Task: estimate the r²SCAN result for Pt3SnSb5 [P2/m].
Answer: 5s orbital population per Sb atom (occupied states) 1.7, antimony 5s band centre (filled states only, Fermi level at zero) -9.59 eV, 5p orbital population per Sb atom (occupied states) 3.3 and antimony 5p band centre (filled states only, Fermi level at zero) -3.46 eV

Task: estimate the r2SCAN+U result for K2CuHgF6 [#87].
Answer: 3p orbital population per K atom (occupied states) 6.0, occupied K 3p band center relative to the valence band maximum -11.39 eV, 3d orbital population per Cu atom (occupied states) 9.1, occupied Cu 3d band center relative to the valence band maximum -3.07 eV, 5d orbital population per Hg atom (occupied states) 9.9 and occupied Hg 5d band center relative to the valence band maximum -4.64 eV

Q: What does r²SCAN give for Y3Cu4Zn2 [Amm2]?
A: The 4d orbital population per Y atom (occupied states) is 2.4, the yttrium 4d band centre (filled states only, Fermi level at zero) is -2.07 eV, the 3d orbital population per Cu atom (occupied states) is 9.7, the copper 3d band centre (filled states only, Fermi level at zero) is -3.27 eV, the 3d orbital population per Zn atom (occupied states) is 10 and the zinc 3d band centre (filled states only, Fermi level at zero) is -7.22 eV.

Q: What does r2SCAN+rVV10 give for CHKN4O [P21/c]?
A: The 3p orbital population per K atom (occupied states) is 6.0, the occupied K 3p band center relative to the valence band maximum is -11.90 eV, the 2p orbital population per C atom (occupied states) is 1.9, the occupied C 2p band center relative to the valence band maximum is -6.48 eV, the 2p orbital population per O atom (occupied states) is 4.8 and the occupied O 2p band center relative to the valence band maximum is -3.03 eV.

Q: What does r²SCAN give for NaBa3Nd3Si6O20 [Ama2]?
A: The 5p orbital population per Ba atom (occupied states) is 5.9, the occupied Ba 5p band center relative to the valence band maximum is -10.05 eV, the 5d orbital population per Nd atom (occupied states) is 1.2, the occupied Nd 5d band center relative to the valence band maximum is -2.36 eV, the 3p orbital population per Si atom (occupied states) is 0.9 and the occupied Si 3p band center relative to the valence band maximum is -3.72 eV.

Q: What does r²SCAN give for ScTiAl6 [P-6m2]?
A: The 3d orbital population per Sc atom (occupied states) is 2.2, the scandium 3d band centre (filled states only, Fermi level at zero) is -2.28 eV, the 3d orbital population per Ti atom (occupied states) is 3.1, the titanium 3d band centre (filled states only, Fermi level at zero) is -1.77 eV, the 3p orbital population per Al atom (occupied states) is 2.2 and the aluminum 3p band centre (filled states only, Fermi level at zero) is -3.93 eV.

Q: What does r2SCAN+U give for NiAlAtO6 [#102]?
A: The 2p orbital population per O atom (occupied states) is 5.0 and the occupied O 2p band center relative to the valence band maximum is -2.82 eV.

Q: What does r²SCAN give for Y2AuSn3 [#69]?
A: The 4d orbital population per Y atom (occupied states) is 2.1, the yttrium 4d band centre (filled states only, Fermi level at zero) is -2.23 eV, the 5d orbital population per Au atom (occupied states) is 9.6, the gold 5d band centre (filled states only, Fermi level at zero) is -5.33 eV, the 5s orbital population per Sn atom (occupied states) is 1.3 and the tin 5s band centre (filled states only, Fermi level at zero) is -8.19 eV.

Task: estimate the r²SCAN result for Sc5ZrPd6 [#71].
Answer: 3d orbital population per Sc atom (occupied states) 1.7, scandium 3d band centre (filled states only, Fermi level at zero) -2.46 eV, 4d orbital population per Zr atom (occupied states) 3.0, zirconium 4d band centre (filled states only, Fermi level at zero) -2.73 eV, 4d orbital population per Pd atom (occupied states) 9.3 and palladium 4d band centre (filled states only, Fermi level at zero) -3.77 eV

Q: What does r²SCAN give for TiVAs2 [P-3m1]?
A: The 3d orbital population per Ti atom (occupied states) is 2.9, the titanium 3d band centre (filled states only, Fermi level at zero) is -2.40 eV, the 3d orbital population per V atom (occupied states) is 3.9, the vanadium 3d band centre (filled states only, Fermi level at zero) is -1.77 eV, the 4s orbital population per As atom (occupied states) is 1.6 and the arsenic 4s band centre (filled states only, Fermi level at zero) is -11.35 eV.

Q: What does r2SCAN+U give for Fe3Pa(BO3)4 [#1]?
A: The 2p orbital population per B atom (occupied states) is 1.0, the occupied B 2p band center relative to the valence band maximum is -6.44 eV, the 2p orbital population per O atom (occupied states) is 4.9 and the occupied O 2p band center relative to the valence band maximum is -4.86 eV.

Task: estimate the r²SCAN result for LaWC2 [#62].
Answer: 5d orbital population per La atom (occupied states) 2.0, 4f orbital population per La atom (occupied states) 0.2, lanthanum 4f band centre (filled states only, Fermi level at zero) -2.40 eV, 5d orbital population per W atom (occupied states) 4.6, 2p orbital population per C atom (occupied states) 3.2 and carbon 2p band centre (filled states only, Fermi level at zero) -3.54 eV

Task: estimate the r²SCAN result for Ni9PdSb2 [#123].
Answer: 5p orbital population per Sb atom (occupied states) 3.6 and antimony 5p band centre (filled states only, Fermi level at zero) -5.35 eV

Q: What does r²SCAN give for Ta2Pd8Ga [Immm]?
A: The 4p orbital population per Ga atom (occupied states) is 2.3 and the gallium 4p band centre (filled states only, Fermi level at zero) is -3.57 eV.

Task: estimate the r²SCAN result for Ca4PdAg3 [#25].
Answer: 4d orbital population per Pd atom (occupied states) 9.7, palladium 4d band centre (filled states only, Fermi level at zero) -2.67 eV, 4d orbital population per Ag atom (occupied states) 9.9 and silver 4d band centre (filled states only, Fermi level at zero) -5.19 eV

Q: What does r²SCAN give for La3CuAu2In3 [#189]?
A: The 5d orbital population per Au atom (occupied states) is 9.5, the gold 5d band centre (filled states only, Fermi level at zero) is -5.14 eV, the 5s orbital population per In atom (occupied states) is 1.2, the indium 5s band centre (filled states only, Fermi level at zero) is -5.55 eV, the 5p orbital population per In atom (occupied states) is 2.3 and the indium 5p band centre (filled states only, Fermi level at zero) is -2.27 eV.

Q: What does r2SCAN+rVV10 give for La8SiP3Cl4 [#166]?
A: The 5d orbital population per La atom (occupied states) is 2.1, the lanthanum 5d band centre (filled states only, Fermi level at zero) is -2.60 eV, the 4f orbital population per La atom (occupied states) is 0.2, the lanthanum 4f band centre (filled states only, Fermi level at zero) is -2.17 eV, the 3p orbital population per Si atom (occupied states) is 2.9 and the silicon 3p band centre (filled states only, Fermi level at zero) is -1.69 eV.

Q: What does r2SCAN+rVV10 give for Tl2Nb3Cl9 [#12]?
A: The 6s orbital population per Tl atom (occupied states) is 2.0, the occupied Tl 6s band center relative to the valence band maximum is -4.68 eV, the 6p orbital population per Tl atom (occupied states) is 0.7, the 4d orbital population per Nb atom (occupied states) is 3.8, the occupied Nb 4d band center relative to the valence band maximum is -3.13 eV and the 3p orbital population per Cl atom (occupied states) is 5.3.

Q: What does r²SCAN give for Sc2AuZn [#123]?
A: The 3d orbital population per Sc atom (occupied states) is 2.0, the scandium 3d band centre (filled states only, Fermi level at zero) is -2.01 eV, the 5d orbital population per Au atom (occupied states) is 9.5, the gold 5d band centre (filled states only, Fermi level at zero) is -5.29 eV, the 3d orbital population per Zn atom (occupied states) is 9.9 and the zinc 3d band centre (filled states only, Fermi level at zero) is -7.37 eV.

Task: estimate the r²SCAN result for Li2BaPH [Cmcm].
Answer: 5p orbital population per Ba atom (occupied states) 6.0, occupied Ba 5p band center relative to the valence band maximum -13.37 eV, 3p orbital population per P atom (occupied states) 5.0, occupied P 3p band center relative to the valence band maximum -1.35 eV, 1s orbital population per H atom (occupied states) 1.6 and occupied H 1s band center relative to the valence band maximum -3.40 eV

Q: What does r²SCAN give for Zr4IrGa [#124]?
A: The 4d orbital population per Zr atom (occupied states) is 3.0, the zirconium 4d band centre (filled states only, Fermi level at zero) is -1.57 eV, the 5d orbital population per Ir atom (occupied states) is 7.9, the iridium 5d band centre (filled states only, Fermi level at zero) is -3.41 eV, the 4s orbital population per Ga atom (occupied states) is 1.1 and the gallium 4s band centre (filled states only, Fermi level at zero) is -6.43 eV.

Task: estimate the r²SCAN result for La2Pt2Ag3 [#12].
Answer: 5d orbital population per La atom (occupied states) 2.2, lanthanum 5d band centre (filled states only, Fermi level at zero) -2.81 eV, 4f orbital population per La atom (occupied states) 0.2, lanthanum 4f band centre (filled states only, Fermi level at zero) -2.62 eV, 5d orbital population per Pt atom (occupied states) 9.0 and platinum 5d band centre (filled states only, Fermi level at zero) -3.33 eV

Q: What does r²SCAN give for Rh7Ga [Fm-3m]?
A: The 4d orbital population per Rh atom (occupied states) is 8.2, the rhodium 4d band centre (filled states only, Fermi level at zero) is -2.92 eV, the 4s orbital population per Ga atom (occupied states) is 1.1, the gallium 4s band centre (filled states only, Fermi level at zero) is -7.81 eV, the 4p orbital population per Ga atom (occupied states) is 2.2 and the gallium 4p band centre (filled states only, Fermi level at zero) is -4.06 eV.

Q: What does r²SCAN give for Zr6Ga2C [#14]?
A: The 2p orbital population per C atom (occupied states) is 3.3 and the carbon 2p band centre (filled states only, Fermi level at zero) is -3.18 eV.